DFT results

Crystal & Case & Theory & Remark & Result \\
\hline
a-InGaZnO$_{4}$ (cooling rate 3 K/ps) & 12 O atoms (those within 4 Å of the defect) at an O vacancy (charge +2; the missing O was bonded to 1 Ga and 2 Zn; nearest metals Ga at 2.0 Å, Zn at 2.1 Å, Zn at 2.7 Å, Ga at 3.1 Å and Ga at 3.1 Å) & r²SCAN & not checked against measurements; a learned potential made the glass; the structure isn't a minimum in HSE06; includes a lasting rearrangement of the glass; without the cell's charged background, about 0.2 eV higher per unit of positive charge & average initial-state O 1s core-level binding energy shift relative to the same atoms in the defect-free structure -0.21 eV \\
amorphous ZrO2 on amorphous SiO2 & model's 56 O atoms bonded to two Si in the amorphous SiO2 in a stack & PBEsol on HSE06 geometries & atoms' shifts narrowly missed their lab check; one small model of the interface; includes this model's interface dipole & avg. initial-state O 1s CLS vs. mean BE in the a-ZrO$_{2}$ interior 0.09 eV; lowest initial-state O 1s BE shift with respect to the average line position inside the a-ZrO$_{2}$ -0.28 eV; max. initial-state O 1s BE shift (vs. mean BE inside the a-ZrO$_{2}$) 0.55 eV \\
amorphous InGaZnO_x (In/Ga/Zn molar ratio 2/1/1) & 12 O atoms (those within 4 Å of the defect) at an O vacancy holding one H (charge -1; as H on metal; the missing O was bonded to 2 In and 2 Zn; nearest metals Zn at 1.5 Å, In at 2.1 Å, In at 2.2 Å, Zn at 2.4 Å and In at 3.4 Å) & r²SCAN & not checked against measurements; a learned potential made the glass; it may ionize in a larger cell; metals trap two of the electrons, and in HSE06 such forms are almost never as stable as charge +1; without the cell's charged background, about 0.2 eV higher per unit of positive charge & average initial-state O 1s core-level binding energy shift relative to the same atoms in the defect-free structure 0.00 eV \\
non-crystalline In$_{2}$O$_{3}$ & 12 non-hydroxyl O atoms (those within 4 Å of the defect) at interstitial H (charge +1; as a hydroxyl; nearest metals In at 2.5 Å, In at 2.5 Å, In at 2.7 Å, In at 2.8 Å and In at 2.9 Å) & r²SCAN & not checked against measurements; a learned potential made the glass; without the cell's charged background, about 0.2 eV higher per unit of positive charge & average initial-state O 1s core-level binding energy shift relative to the same atoms in the defect-free structure 0.13 eV \\
non-crystalline Ga$_{2}$O$_{3}$ & 19 O atoms (those within 4 Å of the defect) at an O vacancy holding two H (charge 0; as two H on metals; the missing O was bonded to 3 Ga; nearest metals Ga at 1.7 Å, Ga at 1.9 Å, Ga at 2.1 Å, Ga at 2.9 Å and Ga at 3.2 Å) & r²SCAN & not checked against measurements; a learned potential made the glass & average initial-state O 1s core-level binding energy shift relative to the same atoms in the defect-free structure 0.00 eV \\
amorphous In-Zn oxide (In:Zn = 1:3) & 12 non-hydroxyl O atoms (those within 4 Å of the defect) at interstitial H (charge -1; as a hydroxyl; nearest metals Zn at 2.4 Å, Zn at 2.5 Å, Zn at 2.6 Å, Zn at 2.6 Å and Zn at 2.7 Å) & r²SCAN & not checked against measurements; a learned potential made the glass; it may ionize in a larger cell; metals trap two of the electrons, and in HSE06 such forms are almost never as stable as charge +1; without the cell's charged background, about 0.2 eV higher per unit of positive charge & average initial-state O 1s core-level binding energy shift relative to the same atoms in the defect-free structure -0.07 eV \\
amorphous InGaZnO_x (In/Ga/Zn molar ratio 2/2/1) & 14 non-hydroxyl O atoms (those within 4 Å of the defect) at interstitial H (charge -1; as a hydroxyl; nearest metals Ga at 2.4 Å, Zn at 2.6 Å, Zn at 2.6 Å, In at 2.8 Å and Ga at 2.9 Å) & r²SCAN & not checked against measurements; a learned potential made the glass; it may ionize in a larger cell; metals trap two of the electrons, and in HSE06 such forms are almost never as stable as charge +1; without the cell's charged background, about 0.2 eV higher per unit of positive charge & average initial-state O 1s core-level binding energy shift relative to the same atoms in the defect-free structure -0.01 eV \\
amorphous InGaZnO_x (In/Ga/Zn molar ratio 4/2/3) & 12 O atoms (those within 4 Å of the defect) at an O vacancy (charge 0; the missing O was bonded to 2 In and 1 Ga; nearest metals Ga at 1.4 Å, In at 1.8 Å, In at 2.3 Å, Zn at 2.7 Å and Zn at 3.4 Å) & r²SCAN & not checked against measurements; a learned potential made the glass & average initial-state O 1s core-level binding energy shift relative to the same atoms in the defect-free structure -0.02 eV \\
amorphous InGaZnO_x (In/Ga/Zn molar ratio 1/1/2) & 15 O atoms (those within 4 Å of the defect) at an O vacancy holding two H (charge 0; as two H on metals; the missing O was bonded to 2 In and 2 Zn; nearest metals Zn at 1.8 Å, In at 2.2 Å, In at 2.4 Å, Zn at 3.0 Å and Ga at 3.4 Å) & r²SCAN & not checked against measurements; a learned potential made the glass & average initial-state O 1s core-level binding energy shift relative to the same atoms in the defect-free structure 0.02 eV \\
amorphous InGaZnO_x (In/Ga/Zn molar ratio 5/1/3) & 13 non-hydroxyl O atoms (those within 4 Å of the defect) at interstitial H (charge -1; as a hydroxyl; nearest metals Ga at 2.4 Å, Ga at 2.6 Å, Zn at 2.6 Å, In at 2.7 Å and In at 2.8 Å) & r²SCAN & not checked against measurements; a learned potential made the glass; it may ionize in a larger cell; metals trap two of the electrons, and in HSE06 such forms are almost never as stable as charge +1; includes a lasting rearrangement of the glass; without the cell's charged background, about 0.2 eV higher per unit of positive charge & average initial-state O 1s core-level binding energy shift relative to the same atoms in the defect-free structure -0.08 eV \\
all-amorphous HfO$_{2}$-on-InGaZnO$_{4}$ stack & model's 3 O atoms bonded to three Ga in the amorphous InGaZnO4 in a stack & PBEsol on HSE06 geometries & atoms' shifts narrowly missed their lab check; one small model of the interface & avg. initial-state O 1s CLS vs. mean BE in the a-InGaZnO$_{4}$ interior 0.29 eV; lowest initial-state O 1s BE shift with respect to the average line position inside the a-InGaZnO$_{4}$ -0.01 eV; max. initial-state O 1s BE shift (vs. mean BE inside the a-InGaZnO$_{4}$) 0.77 eV \\
In-Zn-O in the amorphous phase (In:Zn at. ratio 1:1) & 10 non-hydroxyl O atoms (those within 4 Å of the defect) at interstitial H (charge -1; as a hydroxyl; nearest metals In at 2.6 Å, In at 2.6 Å, Zn at 2.7 Å, In at 2.7 Å and In at 2.9 Å) & r²SCAN & not checked against measurements; a learned potential made the glass; it may ionize in a larger cell; metals trap two of the electrons, and in HSE06 such forms are almost never as stable as charge +1; without the cell's charged background, about 0.2 eV higher per unit of positive charge & average initial-state O 1s core-level binding energy shift relative to the same atoms in the defect-free structure -0.04 eV \\
TiN(001)/a-HfO$_{2}$/a-SiO$_{2}$/TiN(001) with 1.7 nm⁻² of excess O & model's 7 O atoms bonded to two Hf and one Si in the amorphous HfO2 in a stack & PBEsol on r2SCAN geometries & atoms' shifts narrowly missed their lab check; one small model of the interface; the shift's zero is unsure by a few tenths of an eV & mean O 1s binding energy shift in the initial-state approximation, relative to the average binding energy in amorphous HfO$_{2}$ at 3–5.5 Å from the metal 0.89 eV; min. initial-state O 1s BE shift vs. the mean BE in a-HfO$_{2}$, 3–5.5 Å from the metal 0.66 eV; upper end of the range of initial-state O 1s XPS shifts relative to the mean line 3 to 5.5 Å away from the metal in amorphous HfO$_{2}$ 1.18 eV \\
amorphous In-Ga-Zn oxide (In:Ga:Zn = 10:1:1) & 21 O atoms (those within 4 Å of the defect) at an O vacancy holding two H (charge 0; as two H on metals; the missing O was bonded to 3 In and 1 Zn; nearest metals In at 2.1 Å, In at 2.2 Å, Zn at 2.3 Å, In at 3.1 Å and In at 3.2 Å) & r²SCAN & not checked against measurements; a learned potential made the glass & average initial-state O 1s core-level binding energy shift relative to the same atoms in the defect-free structure -0.21 eV \\
amorphous InGaZnO_x (In/Ga/Zn molar ratio 1/3/6) & 11 O atoms (those within 4 Å of the defect) at an O vacancy (charge 0; the missing O was bonded to 1 In, 1 Ga and 2 Zn; nearest metals Ga at 1.7 Å, Zn at 1.7 Å, Zn at 1.9 Å, In at 2.8 Å and Ga at 3.5 Å) & r²SCAN & not checked against measurements; a learned potential made the glass & average initial-state O 1s core-level binding energy shift relative to the same atoms in the defect-free structure 0.00 eV \\
all-amorphous Al$_{2}$O$_{3}$-on-InGa$_{3}$Zn$_{2}$O$_{8}$ stack & model's 5 O atoms bonded to two Ga and one Al in the amorphous InGa3Zn2O8 in a stack & PBEsol on HSE06 geometries & atoms' shifts narrowly missed their lab check; one small model of the interface & avg. initial-state O 1s CLS vs. mean BE in the a-InGa$_{3}$Zn$_{2}$O$_{8}$ interior -0.25 eV; lowest initial-state O 1s BE shift with respect to the average line position inside the a-InGa$_{3}$Zn$_{2}$O$_{8}$ -0.75 eV; max. initial-state O 1s BE shift (vs. mean BE inside the a-InGa$_{3}$Zn$_{2}$O$_{8}$) 0.32 eV \\
amorphous InGaZnO_x (In/Ga/Zn molar ratio 5/1/6) & 11 non-hydroxyl O atoms (those within 4 Å of the defect) at interstitial H (charge -1; as a hydroxyl; nearest metals Zn at 2.1 Å, In at 2.4 Å, Zn at 2.5 Å, Zn at 2.6 Å and Zn at 2.9 Å) & r²SCAN & not checked against measurements; a learned potential made the glass; the structure isn't a minimum in HSE06; it may ionize in a larger cell; metals trap two of the electrons, and in HSE06 such forms are almost never as stable as charge +1; includes a lasting rearrangement of the glass; without the cell's charged background, about 0.2 eV higher per unit of positive charge & average initial-state O 1s core-level binding energy shift relative to the same atoms in the defect-free structure 0.10 eV \\
amorphous Ga-Zn oxide (Ga:Zn = 1:2) & 11 O atoms (those within 4 Å of the defect) at an O vacancy (charge 0; the missing O was bonded to 2 Ga and 1 Zn; nearest metals Ga at 1.5 Å, Ga at 1.6 Å, Zn at 2.0 Å, Zn at 2.7 Å and Zn at 3.6 Å) & r²SCAN & not checked against measurements; a learned potential made the glass & average initial-state O 1s core-level binding energy shift relative to the same atoms in the defect-free structure 0.03 eV \\
In-Ga-O in the amorphous phase (In:Ga at. ratio 3:1) & 12 non-hydroxyl O atoms (those within 4 Å of the defect) at interstitial H (charge -1; as a hydroxyl; nearest metals In at 2.4 Å, In at 2.5 Å, In at 2.6 Å, Ga at 2.9 Å and In at 2.9 Å) & r²SCAN & not checked against measurements; a learned potential made the glass; it may ionize in a larger cell; metals trap two of the electrons, and in HSE06 such forms are almost never as stable as charge +1; without the cell's charged background, about 0.2 eV higher per unit of positive charge & average initial-state O 1s core-level binding energy shift relative to the same atoms in the defect-free structure -0.07 eV \\
amorphous In-Ga oxide (In:Ga = 1:5) & 12 O atoms (those within 4 Å of the defect) at an O vacancy holding one H (charge +1; as H on metal; the missing O was bonded to 3 Ga; nearest metals Ga at 1.9 Å, Ga at 2.1 Å, Ga at 2.3 Å, In at 3.0 Å and Ga at 3.4 Å) & r²SCAN & not checked against measurements; a learned potential made the glass; without the cell's charged background, about 0.2 eV higher per unit of positive charge & average initial-state O 1s core-level binding energy shift relative to the same atoms in the defect-free structure 0.23 eV \\
monoclinic HfO2(010) between W(110) electrodes with 5.6 more O per nm² & model's 48 O atoms bonded to four Hf in the monoclinic HfO2(010) in a stack & PBEsol on r2SCAN geometries & atoms' shifts narrowly missed their lab check; one small model of the interface; the shift's zero is unsure by a few tenths of an eV & initial-state ⟨ΔBE⟩ of O 1s vs. the monoclinic HfO$_{2}$(010) average at 3–5.5 Å from the metal 0.25 eV; minimum O 1s initial-state CLS relative to the average binding energy 3 to 5.5 Å from the metal in m-HfO$_{2}$(010) -0.02 eV; max ΔBE_initial(O 1s) vs. the m-HfO$_{2}$(010) average at 3–5.5 Å from the metal 0.59 eV \\
HfO$_{2}$ on InP(001) with In termination & model's 43 O atoms bonded to three Hf in the amorphous HfO2 in a stack & PBEsol on HSE06 geometries & atoms' shifts narrowly missed their lab check; one small model of the interface & avg. initial-state O 1s CLS vs. mean BE in the a-HfO$_{2}$ interior -0.07 eV; lowest initial-state O 1s BE shift with respect to the average line position inside the a-HfO$_{2}$ -0.46 eV; max. initial-state O 1s BE shift (vs. mean BE inside the a-HfO$_{2}$) 0.41 eV \\
In-Ga-O in the amorphous phase (In:Ga at. ratio 1:1) & 108 O atoms, defect-free, quenched sample 4 & r²SCAN & not checked against measurements; a learned potential made the glass & O 1s XPS binding energy shift from the all-O average (initial-state approximation, mean of the 42 sites bonded to 1 In and 2 Ga) 0.07 eV \\
amorphous InGaZnO_x (In/Ga/Zn molar ratio 3/1/1) & 9 non-hydroxyl O atoms (those within 4 Å of the defect) at interstitial H (charge -1; as a hydroxyl; nearest metals In at 2.5 Å, Zn at 2.7 Å, In at 2.7 Å, In at 2.8 Å and In at 3.1 Å) & r²SCAN & not checked against measurements; a learned potential made the glass; it may ionize in a larger cell; metals trap two of the electrons, and in HSE06 such forms are almost never as stable as charge +1; includes a lasting rearrangement of the glass; without the cell's charged background, about 0.2 eV higher per unit of positive charge & average initial-state O 1s core-level binding energy shift relative to the same atoms in the defect-free structure -0.07 eV \\